tetragonal PuYLi2F8 (space group I-4) by DFT (r2SCAN) → Pu magnetic moment 4.45 μ_B